Relaxed structures from a DFT study of a Si dangling bond (backed by three O) near the interface of SiO2 on Si(001)

They can include metastable forms and reference structures, such as a clean host or a free molecule. Learned potentials proposed many of the starting structures, and made any amorphous part.

A reaction's end (ClH7O87Si166), relaxed in r2SCAN:
261
Lattice="12.1738 0 0 0 12.1738 0 -0.3008 0.1299 29.8115" pbc="T T T"
O 5.975 6.062 0.103
Si 9.365 11.257 0.091
O 3.815 1.39 0.219
Si 2.459 8.952 0.385
Si 2.266 0.919 0.54
O 10.426 10.097 0.458
Si 4.484 5.546 0.635
Si 11.725 7.677 0.625
Si 7.121 10.568 0.621
Si 5.289 1.926 0.712
Si 11.911 3.912 0.724
Si 7.461 6.609 0.675
Si 9.563 3.284 0.891
O 9.883 0.308 1
Si 2.33 10.979 1.677
Si 3.522 7.344 1.809
Si 6.122 0.08 1.923
Si 1.119 2.437 1.941
Si 7.209 8.591 1.925
Si 10.91 9.44 1.907
Si 8.418 4.963 2.038
Si 12.105 5.871 1.978
Si 4.822 3.74 2.08
Si 9.669 1.393 2.212
Si 4.18 11.562 3.144
Si 5.328 8.014 3.231
Si 0.518 10.42 3.156
Si 2.918 3.144 3.316
Si 1.77 6.647 3.25
Si 9.046 9.101 3.32
Si 7.812 0.692 3.431
Si 11.588 1.786 3.443
Si 6.647 4.288 3.414
Si 10.253 5.559 3.384
Si 1.13 8.555 4.537
Si 3.551 1.224 4.559
Si 5.998 6.188 4.638
Si 4.759 9.808 4.625
Si 10.883 3.684 4.69
Si 2.369 4.927 4.718
Si 8.45 10.967 4.666
Si -0.04 12.115 4.717
Si 7.212 2.485 4.787
Si 9.66 7.353 4.752
Si 1.786 0.616 6.016
Si 5.337 1.842 6.018
Si 0.526 4.316 6.044
Si 4.207 5.539 6.035
Si 11.529 7.98 6.015
Si 2.936 9.164 5.968
Si 6.602 10.377 6.008
Si 10.268 11.566 6.043
Si 9.071 3.081 6.076
Si 7.808 6.748 6.053
Si 9.678 1.239 7.396
Si 1.151 2.465 7.365
Si 4.784 3.688 7.378
Si 8.436 4.915 7.408
Si -0.067 6.146 7.388
Si 3.575 7.364 7.376
Si 7.214 8.57 7.407
Si 10.887 9.766 7.415
Si 2.366 10.974 7.379
Si 5.993 12.204 7.376
Si 7.83 0.652 8.732
Si 11.503 1.87 8.741
Si 2.964 3.092 8.738
Si 10.276 5.535 8.745
Si 1.761 6.738 8.745
Si 4.181 11.584 8.746
Si 6.608 4.286 8.755
Si 5.397 7.951 8.765
Si 9.051 9.158 8.77
Si 0.539 10.405 8.755
Si -0.065 0.067 10.114
Si 3.572 1.261 10.089
Si 7.243 2.475 10.113
Si 10.907 3.708 10.104
Si 2.381 4.914 10.112
Si 5.997 6.107 10.133
Si 9.644 7.318 10.132
Si 1.132 8.562 10.092
Si 4.797 9.779 10.116
Si 8.444 11.013 10.099
Si 5.401 1.864 11.446
Si 2.96 9.152 11.44
Si 1.756 0.679 11.478
Si 9.073 3.121 11.466
Si 0.575 4.297 11.473
Si 4.179 5.511 11.522
Si 7.825 6.696 11.511
Si 11.486 7.938 11.454
Si 6.622 10.412 11.464
Si 10.268 11.643 11.453
Si 6.011 0.071 12.828
Si 9.695 1.317 12.82
Si -0.025 6.121 12.816
Si 7.199 8.566 12.795
Si 10.836 9.779 12.761
Si 2.347 10.979 12.762
Si 1.197 2.503 12.89
Si 4.819 3.655 12.854
Si 8.463 4.885 12.922
Si 3.543 7.367 12.856
Si 9.004 9.213 14.128
Si 0.509 10.338 14.071
Si 4.152 11.575 14.129
Si 7.848 0.767 14.162
Si 11.509 1.928 14.214
Si 10.37 5.532 14.203
Si 5.383 8 14.173
Si 3.055 3.038 14.29
Si 6.596 4.249 14.278
Si 1.748 6.719 14.254
Si 8.385 11.085 15.441
Si -0.091 12.162 15.395
Si 5.99 6.183 15.494
Si 9.736 7.424 15.458
Si 3.608 1.125 15.628
Si 2.516 4.919 15.61
Si 1.061 8.576 15.555
Si 4.789 9.814 15.556
Si 7.187 2.423 15.746
Si 10.95 3.734 15.657
Si 7.951 6.615 16.664
Si 10.297 11.465 16.721
Si 1.776 0.13 16.785
Si 2.843 9.377 16.817
Si 6.46 10.951 16.79
Si 8.92 3.584 16.912
Si 11.273 8.491 16.905
Si 5.574 1.089 16.979
Si 0.71 4.35 16.958
Si 4.317 5.604 17.02
O 8.308 5.09 17.144
O 10.756 9.99 17.268
O 2.329 10.851 17.382
O 0.415 5.797 17.642
H 4.798 4.374 17.72
H 10.062 0.192 17.881
O 7.831 7.641 17.925
O 1.215 0.794 18.164
O 1.104 3.377 18.212
O 3.066 8.448 18.158
O 6.897 10.18 18.185
O 11.402 7.891 18.417
O 9.277 3.157 18.454
Si 4.131 7.318 18.672
Si 7.018 8.695 18.834
Si 11.743 6.391 18.884
O 10.374 5.553 19.027
O 5.518 8.114 18.981
Si 1.585 2.086 19.054
Si 4.688 1.411 19.18
O 3.199 2.099 19.244
H 2.249 10.923 19.235
Si 9.693 4.215 19.625
O 4.608 12.062 19.803
O 3.716 6.664 20.104
O 5.619 2.287 20.176
O 0.46 6.38 20.211
O 7.827 8.821 20.222
O 2.259 11.019 20.203
O 0.773 1.981 20.449
O 10.816 3.511 20.514
O 8.403 4.664 20.46
O 6.048 5.71 20.822
O 10.519 0.955 21.047
O 7.942 1.452 21.027
H 0.945 10.927 21.027
Si 3.644 11.43 20.954
O 8.723 11.145 21.124
Si 11.518 2.229 21.174
Si 4.67 6.362 21.388
Si 6.533 2.068 21.498
Si 7.261 4.94 21.549
Si 8.137 9.7 21.548
Si 9.082 0.462 21.61
Si 0.534 6.888 21.741
O 4.258 10.145 21.689
O 1.739 7.93 22.003
Cl 0.11 10.713 22.042
O 3.325 0.369 22.083
O 11.273 7.532 22.106
H 1.464 8.852 22.112
O 6.759 3.523 22.164
O 5.063 7.713 22.174
O 3.972 5.262 22.346
O 6.746 9.819 22.352
O 9.211 9.024 22.527
O 5.809 1.09 22.581
O 0.783 5.565 22.639
Si 5.254 9.256 22.592
O 11.731 2.611 22.732
O 7.765 5.855 22.787
Si 4.279 1.143 23.141
O 3.846 2.692 23.13
O 9.007 0.575 23.225
O 9.963 4.576 23.217
Si 10.371 8.196 23.257
Si 3.855 4.231 23.585
Si 10.971 3.488 23.864
Si 8.935 5.638 23.883
Si 1.058 5.255 24.195
O 9.689 7.032 24.163
O 4.971 9.41 24.188
O 2.455 4.485 24.339
O 11.273 9.088 24.271
O 11.21 0.207 24.52
O 4.17 0.429 24.597
Si 9.778 0.937 24.59
O 5.035 4.478 24.677
O 10.052 2.518 24.767
O -0.102 4.266 24.757
O 1.632 11.987 24.94
O 1.074 6.631 25.028
O 4.804 7.023 25.118
O 8.368 5.066 25.273
Si 5.421 8.481 25.443
O 7.047 8.477 25.604
Si 0.172 12.139 25.624
Si 3.039 12.254 25.706
O 8.932 0.453 25.857
Si 4.94 5.592 25.852
Si 11.16 9.349 25.873
O 9.566 9.428 26.127
O -0.255 10.722 26.327
Si 1.09 7.343 26.478
O 2.238 8.486 26.478
O 0.288 1.3 26.579
Si 8.046 9.247 26.63
O 2.89 1.365 26.694
Si 7.735 5.045 26.749
O 11.843 8.108 26.679
O 3.284 10.973 26.658
O 3.675 5.235 26.771
O 6.27 5.721 26.752
O 7.414 10.726 26.841
O 4.794 8.946 26.867
O 7.442 3.523 27.188
Si 3.295 9.459 27.219
Si 8.224 12.084 27.182
Si 1.551 1.903 27.446
O 1.754 3.522 27.614
O 1.375 6.177 27.588
O 7.223 1.01 27.797
Si 2.474 4.982 27.81
O 8.721 5.848 27.763
O 8.143 8.443 28.027
O 9.31 11.738 28.333
Si 7.266 2.502 28.417
Si 8.728 7.129 28.79
O 2.99 9.393 28.812
O 1.283 1.185 28.877
H -0.163 4.281 29.127
H 6.021 10.482 29.198
O 5.88 2.63 29.259
O 3.155 5.138 29.277
O 10.258 7.412 29.318
O 8.551 2.784 29.352
O 0.662 8.455 29.805

A reaction's end (ClH7O87Si166), relaxed in HSE06:
261
Lattice="12.1738 0 0 0 12.1738 0 -0.3008 0.1299 29.8115" pbc="T T T"
O 0.98 8.334 0.042
O 5.988 6.093 0.135
Si 9.377 11.27 0.145
O 3.82 1.381 0.26
Si 2.475 8.951 0.435
O 10.433 10.114 0.519
Si 2.266 0.936 0.585
Si 5.303 1.914 0.723
Si 4.501 5.572 0.66
Si 7.477 6.636 0.691
Si 11.737 7.69 0.661
Si 7.135 10.578 0.659
Si 11.915 3.914 0.775
Si 9.569 3.301 0.928
O 9.881 0.328 1.043
Si 2.33 10.986 1.706
Si 3.528 7.346 1.856
Si 6.121 0.08 1.955
Si 1.121 2.443 1.992
Si 12.108 5.879 2.01
Si 7.215 8.6 1.957
Si 10.918 9.44 1.952
Si 4.832 3.743 2.078
Si 8.423 4.984 2.06
Si 9.663 1.411 2.249
Si 0.525 10.42 3.188
Si 4.179 11.561 3.167
Si 2.933 3.151 3.334
Si 1.772 6.645 3.283
Si 5.335 8.017 3.263
Si 6.649 4.293 3.424
Si 10.255 5.566 3.409
Si 9.048 9.098 3.354
Si 7.809 0.694 3.46
Si 11.584 1.789 3.476
Si 3.549 1.224 4.573
Si 1.129 8.551 4.561
Si 4.753 9.807 4.648
Si 10.878 3.686 4.709
Si 2.37 4.921 4.741
Si 5.995 6.183 4.657
Si 8.444 10.965 4.687
Si -0.048 12.111 4.739
Si 7.205 2.491 4.803
Si 9.654 7.349 4.781
Si 1.781 0.613 6.024
Si 5.332 1.837 6.029
Si 11.525 7.974 6.033
Si 2.93 9.157 5.986
Si 6.595 10.37 6.023
Si 9.066 3.078 6.088
Si 0.523 4.309 6.058
Si 4.205 5.533 6.052
Si 7.801 6.739 6.072
Si 10.262 11.557 6.06
Si 9.667 1.231 7.401
Si 1.14 2.454 7.372
Si 4.773 3.675 7.387
Si 8.427 4.905 7.421
Si -0.075 6.136 7.399
Si 3.563 7.354 7.388
Si 7.201 8.561 7.418
Si 10.876 9.756 7.428
Si 2.351 10.968 7.384
Si 5.982 12.197 7.382
Si 7.82 0.636 8.73
Si 11.491 1.857 8.743
Si 2.952 3.075 8.741
Si 4.163 11.576 8.743
Si 6.597 4.27 8.757
Si 10.269 5.519 8.752
Si 1.748 6.725 8.753
Si 5.383 7.938 8.77
Si 9.039 9.143 8.776
Si 0.525 10.395 8.761
Si -0.084 0.054 10.116
Si 3.55 1.24 10.091
Si 7.228 2.453 10.104
Si 10.892 3.687 10.105
Si 2.363 4.893 10.108
Si 5.978 6.088 10.126
Si 9.629 7.3 10.133
Si 1.113 8.548 10.092
Si 4.77 9.769 10.106
Si 8.43 10.998 10.097
Si 5.385 1.842 11.431
Si 2.937 9.141 11.435
Si 6.595 10.398 11.439
Si 1.732 0.655 11.482
Si 9.055 3.088 11.455
Si 0.562 4.265 11.469
Si 4.158 5.491 11.508
Si 7.806 6.666 11.497
Si 11.468 7.921 11.454
Si 10.251 11.627 11.454
Si 7.165 8.546 12.75
Si 9.67 1.293 12.827
Si 4.793 3.631 12.828
Si -0.044 6.091 12.796
Si 3.518 7.346 12.833
Si 10.824 9.766 12.759
Si 2.315 10.955 12.769
Si 5.988 12.221 12.809
Si 1.172 2.471 12.894
Si 8.429 4.842 12.899
Si 5.363 7.973 14.134
Si 8.959 9.201 14.073
Si 0.487 10.305 14.098
Si 4.136 11.559 14.108
Si 7.81 0.737 14.155
Si 11.484 1.894 14.225
Si 10.34 5.48 14.155
Si 1.725 6.698 14.227
Si 3.045 3.004 14.271
Si 6.559 4.207 14.258
Si 9.676 7.385 15.345
Si 8.351 11.049 15.423
Si -0.11 12.134 15.428
Si 5.965 6.153 15.451
Si 4.762 9.783 15.503
Si 3.592 1.097 15.617
Si 10.908 3.711 15.646
Si 2.506 4.896 15.561
Si 1.03 8.518 15.571
Si 7.11 2.373 15.738
Si 7.93 6.577 16.605
Si 10.266 11.387 16.713
Si 1.787 0.101 16.792
Si 11.182 8.393 16.826
Si 2.839 9.341 16.787
Si 6.419 10.906 16.762
Si 8.845 3.533 16.868
Si 0.697 4.341 16.896
Si 5.511 1.015 17.032
Si 4.308 5.554 16.976
O 8.27 5.052 17.092
O 10.705 9.897 17.241
O 2.347 10.819 17.3
H 4.796 4.311 17.642
O 0.467 5.793 17.6
O 7.856 7.629 17.849
H 10.024 12.249 17.9
O 1.084 3.338 18.123
O 3.175 8.418 18.096
O 1.312 0.764 18.205
O 6.851 10.132 18.155
O 11.065 7.67 18.287
O 9.085 3.029 18.411
Si 4.179 7.261 18.629
O 10.426 5.23 18.834
Si 11.647 6.261 18.784
Si 7.043 8.65 18.788
Si 1.603 2.115 19.027
O 5.579 8.01 18.976
H 1.158 10.116 19.105
O 0.761 9.245 19.177
Si 4.566 1.294 19.272
O 3.21 2.221 19.272
H -0.18 9.408 19.278
Si 9.607 4.059 19.557
O 4.114 11.996 19.864
O 3.737 6.624 20.063
O 0.25 6.307 20.172
O 7.883 8.812 20.158
O 5.622 1.944 20.315
O 0.765 2.058 20.407
O 8.415 4.724 20.389
O 10.622 3.299 20.511
O 6.082 5.755 20.805
H 1.676 8.602 20.958
O 8.074 1.457 21.124
O 8.736 11.124 21.133
O 10.658 0.797 21.174
Si 11.53 2.175 21.182
Cl 1.465 11.238 21.182
Si 3.474 11.463 21.26
Si 4.678 6.348 21.357
Si 7.291 4.964 21.501
Si 8.107 9.68 21.503
Si 6.63 2.01 21.579
Si 0.477 6.933 21.637
Si 9.166 0.399 21.68
O 1.704 7.968 21.686
O 4.138 10.078 21.705
O 6.777 3.538 22.057
O 11.258 7.642 22.05
O 5.009 7.688 22.191
O 6.67 9.812 22.214
O 4.02 5.214 22.299
O 3.627 0.388 22.396
O 9.136 9.013 22.534
O 0.792 5.71 22.638
Si 5.207 9.235 22.571
O 11.789 2.677 22.695
O 6.067 1.162 22.849
O 7.798 5.841 22.764
O 9.986 4.593 23.221
Si 10.354 8.237 23.23
O 9.101 0.473 23.295
O 4.02 2.712 23.304
Si 4.546 1.203 23.415
Si 3.921 4.277 23.606
Si 11.025 3.527 23.84
Si 8.956 5.653 23.876
O 9.722 7.047 24.134
Si 1.103 5.329 24.166
O 11.258 9.167 24.206
O 5.024 9.445 24.174
O 2.484 4.529 24.278
O 11.393 0.289 24.462
Si 9.92 0.932 24.602
O 10.124 2.527 24.729
O -0.057 4.333 24.716
O 5.082 4.612 24.685
O 4.389 0.517 24.877
O 1.179 6.682 25.029
O 1.799 12.064 25.008
O 4.805 7.117 25.191
O 8.382 5.113 25.278
Si 5.459 8.564 25.466
O 7.083 8.548 25.622
Si 0.301 12.189 25.615
Si 11.208 9.403 25.817
Si 3.155 0.16 25.869
O 9.163 0.445 25.92
Si 4.963 5.678 25.89
O 9.626 9.455 26.128
O -0.182 10.765 26.258
Si 1.156 7.403 26.47
O 2.297 8.551 26.513
O 0.361 1.329 26.601
O 11.904 8.164 26.609
Si 8.107 9.298 26.637
O 2.949 1.445 26.833
Si 7.757 5.104 26.76
O 3.7 5.26 26.785
O 6.3 5.797 26.773
O 7.505 10.789 26.83
O 3.302 11.052 26.834
O 4.843 9.062 26.882
O 7.445 3.597 27.225
Si 8.338 12.124 27.196
Si 3.34 9.507 27.292
Si 1.572 1.966 27.512
O 1.751 3.589 27.648
O 1.414 6.243 27.588
O 7.329 1.076 27.736
Si 2.495 5.038 27.827
O 8.75 5.904 27.763
O 8.191 8.494 28.033
Si 7.301 2.535 28.423
O 9.349 11.753 28.398
Si 8.753 7.173 28.802
O 1.264 1.262 28.938
O 3.038 9.36 28.876
H -0.16 4.276 29.177
H 6.051 10.494 29.226
O 5.908 2.575 29.262
O 3.175 5.196 29.289
O 10.275 7.438 29.348
O 8.567 2.828 29.375

A reaction's end (ClH7O87Si166), relaxed in HSE06:
261
Lattice="12.1738 0 0 0 12.1738 0 -0.3008 0.1299 29.8115" pbc="T T T"
O 0.962 8.326 0.026
O 5.981 6.071 0.134
Si 9.373 11.267 0.116
O 3.824 1.375 0.263
Si 2.458 8.954 0.399
O 10.438 10.119 0.496
Si 2.273 0.916 0.57
Si 4.489 5.551 0.646
Si 11.721 7.682 0.648
Si 5.298 1.917 0.739
Si 7.465 6.616 0.7
Si 7.133 10.571 0.65
Si 11.911 3.913 0.762
Si 9.566 3.293 0.928
O 9.871 0.329 1.014
Si 2.334 10.976 1.701
Si 3.524 7.346 1.821
Si 7.213 8.594 1.95
Si 10.915 9.444 1.933
Si 6.127 0.075 1.953
Si 1.123 2.435 1.967
Si 12.105 5.877 2.002
Si 4.825 3.742 2.089
Si 8.42 4.973 2.066
Si 9.668 1.399 2.236
Si 5.329 8.015 3.245
Si 0.526 10.417 3.178
Si 4.184 11.558 3.163
Si 2.924 3.147 3.33
Si 1.775 6.649 3.265
Si 9.05 9.1 3.342
Si 6.647 4.289 3.429
Si 10.257 5.563 3.406
Si 7.815 0.691 3.455
Si 11.592 1.783 3.461
Si 3.555 1.225 4.569
Si 5.999 6.19 4.649
Si 1.137 8.553 4.553
Si 4.762 9.806 4.641
Si 10.887 3.683 4.7
Si 2.373 4.928 4.73
Si 8.453 10.965 4.684
Si -0.037 12.112 4.734
Si 7.213 2.488 4.802
Si 9.664 7.354 4.772
Si 1.791 0.617 6.024
Si 5.339 1.842 6.027
Si 4.211 5.54 6.044
Si 11.535 7.981 6.027
Si 2.94 9.163 5.981
Si 6.604 10.375 6.019
Si 9.075 3.083 6.084
Si 0.53 4.316 6.05
Si 7.809 6.748 6.063
Si 10.272 11.565 6.055
Si 9.68 1.24 7.4
Si 1.155 2.466 7.368
Si 4.787 3.688 7.383
Si 8.439 4.915 7.412
Si -0.063 6.145 7.394
Si 3.578 7.363 7.383
Si 7.216 8.569 7.414
Si 10.891 9.766 7.423
Si 2.37 10.975 7.384
Si 5.996 12.205 7.381
Si 7.832 0.652 8.732
Si 11.506 1.872 8.74
Si 2.967 3.092 8.738
Si 10.279 5.535 8.746
Si 1.763 6.737 8.747
Si 4.183 11.585 8.747
Si 6.611 4.285 8.755
Si 5.4 7.949 8.769
Si 9.054 9.157 8.772
Si 0.542 10.407 8.757
Si -0.062 0.069 10.11
Si 3.575 1.261 10.086
Si 7.245 2.475 10.11
Si 10.91 3.708 10.101
Si 2.384 4.912 10.109
Si 6 6.105 10.13
Si 9.647 7.317 10.13
Si 1.134 8.561 10.087
Si 4.8 9.779 10.113
Si 8.447 11.013 10.095
Si 5.403 1.864 11.439
Si 11.489 7.938 11.447
Si 2.962 9.152 11.431
Si 10.271 11.645 11.445
Si 1.757 0.681 11.471
Si 9.076 3.12 11.458
Si 0.578 4.295 11.466
Si 4.182 5.509 11.515
Si 7.828 6.693 11.504
Si 6.625 10.414 11.455
Si 10.84 9.781 12.747
Si 2.347 10.98 12.748
Si 6.015 0.072 12.817
Si 9.698 1.317 12.811
Si 4.818 3.654 12.845
Si -0.022 6.12 12.802
Si 3.545 7.365 12.842
Si 7.202 8.567 12.778
Si 1.199 2.502 12.882
Si 8.465 4.881 12.911
Si 7.849 0.77 14.15
Si 9.006 9.216 14.106
Si 0.513 10.337 14.056
Si 4.154 11.578 14.107
Si 11.512 1.925 14.203
Si 10.373 5.528 14.184
Si 1.751 6.718 14.236
Si 5.385 8.001 14.151
Si 3.056 3.037 14.28
Si 6.596 4.246 14.264
Si 9.738 7.425 15.426
Si 8.389 11.086 15.421
Si -0.086 12.158 15.383
Si 5.992 6.183 15.469
Si 1.067 8.574 15.535
Si 4.789 9.817 15.525
Si 3.61 1.12 15.609
Si 10.952 3.733 15.64
Si 2.515 4.922 15.594
Si 7.183 2.422 15.731
Si 7.953 6.62 16.633
Si 10.303 11.453 16.702
Si 1.785 0.118 16.77
Si 2.852 9.373 16.794
Si 6.458 10.952 16.757
Si 8.917 3.591 16.889
Si 0.712 4.343 16.942
Si 11.276 8.481 16.875
Si 5.57 1.082 16.961
Si 4.323 5.6 16.992
O 8.312 5.097 17.105
O 10.761 9.977 17.235
O 2.34 10.841 17.361
O 0.413 5.775 17.646
H 4.804 4.366 17.683
H 10.068 0.171 17.867
O 7.837 7.653 17.886
O 3.089 8.436 18.123
O 6.883 10.175 18.149
O 1.232 0.779 18.151
O 1.119 3.353 18.174
O 9.259 3.169 18.433
O 11.398 7.876 18.382
Si 4.147 7.307 18.647
Si 7.023 8.697 18.801
Si 11.735 6.385 18.873
Si 1.591 2.075 19.035
O 10.368 5.549 19.024
O 5.534 8.098 18.956
Si 4.687 1.393 19.172
O 3.203 2.091 19.235
H 2.257 10.913 19.25
Si 9.683 4.213 19.61
O 4.597 12.052 19.8
O 3.735 6.652 20.078
O 5.631 2.255 20.163
O 0.44 6.391 20.205
O 7.834 8.837 20.185
O 2.264 11.003 20.215
O 0.763 1.979 20.42
O 10.8 3.489 20.487
O 8.405 4.66 20.461
O 6.061 5.712 20.827
O 7.943 1.431 21.048
H 0.94 10.912 21.038
Si 3.646 11.423 20.962
O 10.519 0.945 21.054
O 8.728 11.136 21.138
Si 11.514 2.222 21.156
Si 4.673 6.353 21.372
Si 6.531 2.05 21.495
Si 7.264 4.927 21.549
Si 8.136 9.686 21.528
Si 9.088 0.449 21.626
Si 0.526 6.891 21.734
O 4.265 10.144 21.698
O 1.721 7.94 21.985
Cl 0.106 10.697 22.043
O 3.331 0.361 22.09
O 6.753 3.509 22.143
O 11.268 7.521 22.119
H 1.438 8.857 22.098
O 5.04 7.702 22.169
O 3.975 5.246 22.319
O 6.745 9.787 22.329
O 9.202 8.995 22.5
O 5.804 1.089 22.587
O 0.79 5.572 22.629
Si 5.254 9.239 22.589
O 11.731 2.617 22.708
O 7.761 5.819 22.802
Si 4.277 1.141 23.149
O 3.845 2.688 23.133
O 9.025 0.56 23.24
O 9.971 4.574 23.227
Si 10.354 8.184 23.255
Si 3.859 4.231 23.569
Si 10.983 3.484 23.852
Si 8.934 5.622 23.894
Si 1.067 5.256 24.181
O 9.668 7.027 24.16
O 4.99 9.393 24.187
O 2.464 4.494 24.321
O 11.241 9.085 24.271
O 11.224 0.213 24.542
O 4.163 0.436 24.607
Si 9.791 0.935 24.602
O -0.084 4.257 24.738
O 5.037 4.491 24.656
O 10.068 2.515 24.758
O 1.084 6.625 25.023
O 1.634 11.988 24.959
O 4.807 7.024 25.146
O 8.388 5.055 25.293
Si 5.424 8.483 25.458
O 7.045 8.489 25.636
Si 0.178 12.13 25.647
Si 3.04 12.256 25.721
Si 4.945 5.582 25.85
O 8.951 0.461 25.876
Si 11.157 9.337 25.874
O 9.571 9.412 26.154
O -0.254 10.706 26.325
Si 1.1 7.332 26.472
O 2.24 8.48 26.488
O 0.299 1.278 26.617
O 2.895 1.359 26.715
O 6.275 5.704 26.743
O 11.852 8.095 26.666
Si 8.051 9.251 26.657
O 3.278 10.972 26.668
Si 7.744 5.043 26.764
O 3.688 5.199 26.769
O 4.786 8.958 26.872
O 7.436 10.736 26.861
O 7.453 3.529 27.221
Si 3.288 9.46 27.229
Si 8.247 12.092 27.202
Si 1.561 1.895 27.473
O 1.764 3.513 27.638
O 1.394 6.165 27.574
O 7.252 1.02 27.818
Si 2.49 4.973 27.813
O 8.713 5.861 27.778
O 8.142 8.449 28.053
Si 7.28 2.506 28.447
O 9.322 11.739 28.359
Si 8.728 7.135 28.81
O 2.978 9.395 28.82
O 1.3 1.186 28.907
H -0.167 4.275 29.163
H 6.03 10.487 29.23
O 5.892 2.608 29.286
O 3.171 5.153 29.275
O 10.253 7.416 29.345
O 8.553 2.808 29.387
